Calculations on a neutral O vacancy in Sr2GaTaO6 (Fm-3m) (40-atom cell, from the pure elements) with BLYP (remark: doubtful: it includes the strain energy of another functional's geometry) yield a formation energy of 5.12 eV.
With r²SCAN, we obtain for the (010) surface of Ti3B4 (Immm) (6.5 Å film) a surface energy of 3.82 J/m2.
Calculations on Zn<sub>Ga</sub> in trigonal GaIn<sub>3</sub>Se<sub>4</sub> (P3m1, No. 156) (1 of 4 replaced) with rev-vdW-DF2 (remark: doubtful: the moment doesn't fit the electron count, so bands are partly filled on this k-mesh) yield a net spin moment of the cell of 0.552 μB and a largest spin moment on one atom of 0.029 μB.
Calculations on the (11-20) face of rhombohedral C<sub>3</sub>Ta<sub>3</sub>W (R3m, No. 160) (6.1-Å-thick slab) with v2-sregTM yield a density of states within about 0.2 eV of the Fermi level of 0.657 states/eV per atom.
With LDA, we obtain for the (101) surface of U2N2Te (I4/mmm) (11.0 Å film) a net magnetic moment of 0.80 μB/atom.
Calculations on As<sub>Ge</sub> (4-fold site) in orthorhombic Ge<sub>3</sub>InIr<sub>4</sub>Sr<sub>2</sub> (C222, No. 21) (1 of 9 replaced) with r2SCAN+D3(BJ)-ATM+SOC yield a substitution energy of 0.07 eV.
With r²SCAN, we obtain for triclinic AsHf<sub>4</sub>Ni<sub>2</sub>P (P-1, No. 2) a mean distance from As to its 2 nearest neighbours of 2.378 Å.
Calculations on the (001) surface of Ta3Al2C (P4132) (8.8 Å film) with LDA yield a work function of 3.97 eV.
With GGA-PBEsol, we obtain for monoclinic FeMn<sub>2</sub>Ni<sub>2</sub> (C2/m, No. 12) a volume of 10.6 Å³/atom.
With GGA-PBEsol, we obtain for K substituting for Sr in Sr2ZnWO6 (I4/m) (1 in 6) (remark: doubtful) a calculated widest gap near the Fermi level of 3.055 eV.
With r²SCAN, we obtain for the (010) surface of HfTi2CrC4 (C2/m) (6.1 Å film) a net magnetic moment of 0.09 μB/atom.
Calculations on a (110)-oriented slab of Au<sub>5</sub>CuSn<sub>4</sub> (≈12 Å thick, Sn → In substitution at the outermost Sn sites) with GGA-PBEsol yield a mean distance to the nearest neighbour of 2.686 Å, a height between the outermost atoms of 10.24 Å and a distance from a replaced site to the nearest atom of the rest of the film of 2.775 Å.
With GW (G0W0 from r2SCAN), we obtain for tetragonal BiBr<sub>2</sub>LaO<sub>2</sub> (P4mm, No. 99) a median energy of the optical transitions of 7.737 eV.
With HSE, we obtain for a neutral Mo vacancy (next to 1 Mo and 11 Pd) in Mo3Pd13 (Amm2) (32-atom cell, Mo-rich) (remark: doubtful: it includes the strain energy of another functional's geometry) a formation energy of 1.48 eV.
Calculations on hexagonal AlLa<sub>3</sub>MnS<sub>7</sub> (P6<sub>3</sub>, No. 173) with HSE (remark: not the ground state) yield a calculated widest gap near the Fermi level of 2.671 eV, a calculated gap between filled and empty levels of 2.671 eV and a largest spin moment on one atom of 4.500 μB.
Calculations on cubic CrFeTa2 (Fm-3m, cubic) with mTASK yield a density of states within about 0.4 eV of the Fermi level of 0.334 states/eV per atom.
With LDA, we obtain for neutral V<sub>Pd</sub> in hexagonal O<sub>3</sub>PdRa (P6<sub>3</sub>mc, No. 186) (30-atom simulation cell) (remark: doubtful: the moment doesn't fit the electron count, so bands are partly filled on this k-mesh) a net spin moment of the cell of 3.582 μB and a largest spin moment on one atom of 0.422 μB.
Calculations on Nb substituting for Ta (site 3 of 3) in Ta5Mo4 (P-3m1) (1 in 20) with r2SCAN+SOC (remark: doubtful: it includes the strain energy of another functional's geometry) yield a substitution energy of 0.05 eV.
Calculations on Sb<sub>Ge</sub> (next to 4 Sn) in tetragonal Ge<sub>2</sub>Sn (I-4m2, No. 119) (1 of 20 replaced) with optB86b-vdW yield a density of states within about 0.4 eV of the Fermi level of 0.165 states/eV per atom.
Calculations on Cd8Mg2SeSTe8 (P1) with PBEsol0 yield a calculated band gap of 2.13 eV.
Calculations on the (001) face of orthorhombic In<sub>2</sub>ScZn (Cmcm, No. 63) (5.0-Å-thick slab) with GGA-PBEsol (remark: doubtful) yield a density of states within about 0.2 eV of the Fermi level of 0.737 states/eV per atom.
Calculations on orthorhombic Hf<sub>3</sub>NSi (Cmcm, No. 63) with PET-MAD-S 1.6 (machine-learned potential) yield a shear modulus (Hill average) of 109.5 GPa, a Young's modulus (Hill average) of 266.7 GPa, a Poisson's ratio (Hill average) of 0.218, a longitudinal speed of sound in a polycrystal of 4.997 km/s, a transverse speed of sound in a polycrystal of 3.000 km/s and an elastic Debye temperature of 394.0 K.
Calculations on neutral Si<sub>Ge</sub> (site 5 of 5) in monoclinic Ge<sub>5</sub>SiSn<sub>4</sub> (Cm, No. 8) (30-atom host supercell, chemical potentials taken from the elemental phases) with r²SCAN yield a formation energy of 0.18 eV.
With optB88-vdW, we obtain for triclinic PtS<sub>4</sub>Te (P-1, No. 2) a density of states within about 0.4 eV of the Fermi level of 0.245 states/eV per atom.
With AM05, we obtain for neutral V<sub>Cs</sub> (next to 7 Au) in orthorhombic AgAu<sub>3</sub>Cs<sub>4</sub> (Pmm2, No. 25) (32-atom simulation cell) (remark: doubtful) a net spin moment of the cell of 0.250 μB and a largest spin moment on one atom of 0.042 μB.
Calculations on tetragonal Co<sub>8</sub>Mo (I4/mmm, No. 139) with r²SCAN yield a net magnetic moment of 1.47 μB/atom.
Calculations on hexagonal IrLa<sub>3</sub>Mg<sub>3</sub>Pd<sub>2</sub> (P-62m, No. 189) with PET-OMat-S (machine-learned potential) yield a shear modulus (Hill average) of 21.14 GPa, a Young's modulus (Hill average) of 57.01 GPa, an elastic constant C11 of 83.55 GPa, an elastic constant C12 of 46.75 GPa, an elastic constant C13 of 54.72 GPa and an elastic constant C33 of 86.08 GPa.
With HSE, we obtain for the (11-20) face of rhombohedral CsLaTe<sub>2</sub> (R-3m, No. 166) (7.0-Å-thick slab) a calculated band gap of 1.83 eV.
With HSE, we obtain for a (100)-oriented slab of SnTi<sub>5</sub> (thickness ≈ 8 Å) a density of states within about 0.2 eV of the Fermi level of 0.554 states/eV per atom.
With TASK, we obtain for tetragonal AgAlCuTi (P4mm, No. 99) a density of states within about 0.4 eV of the Fermi level of 0.551 states/eV per atom.
With GGA-PBEsol, we obtain for tetragonal Ge<sub>3</sub>La<sub>2</sub>Pd<sub>4</sub>Si (P-4m2, No. 115) a density of states within about 0.4 eV of the Fermi level of 0.530 states/eV per atom.
Calculations on Ta substituting for Hf in a sheet of HfZr2S6 (1 in 4) with HSE12s yield a calculated widest gap near the Fermi level of 1.546 eV.